Compound; Symmetry; Theory; E_g (r2SCAN+SOC) [eV]
Fe3Al4Si; P4/mmm; r2SCAN with spin-orbit coupling; 0.00
Fe3NiP10S2; P-1, No. 2; r2SCAN with spin-orbit coupling; 0.00
ruthenium platinum antimonide RuPtSb6; C2/m, No. 12; r2SCAN with spin-orbit coupling; 0.00